BaSO3 (P21/m): theory against experiment

Formation energy: measured: -282.6 kcal/mol, or -2.451 eV/atom (formation enthalpy, 298 K); -282.5 kcal/mol, or -2.45 eV/atom (formation enthalpy, 298 K); -281.9 kcal/mol, or -2.445 eV/atom (formation enthalpy, 298 K) | calculated: DFT-HSE06 -2.254 eV/atom; DFT-PBEsol -2.318 eV/atom; SevenNet-l3i5 (machine-learned potential) -2.196 eV/atom; PBE0 -2.27 eV/atom; r²SCAN+rVV10 -2.422 eV/atom; DFT (LDA) -2.68 eV/atom; MACE-MPA-0+D3(BJ) (machine-learned potential) -2.455 eV/atom; DFT-PBE -2.172 eV/atom; SevenNet-0 (machine-learned potential) -2.225 eV/atom; DFT-r2SCAN -2.364 eV/atom
Density: measured: 4.44 g/cm³ (monoclinic, 298 K); 4.43 g/cm³ | calculated: DFT-PBE 4.25 g/cm³; PBE0 4.38 g/cm³; DFT-HSE06 4.36 g/cm³; r²SCAN+rVV10 4.51 g/cm³; DFT-PBEsol 4.537 g/cm³; DFT-r2SCAN 4.41 g/cm³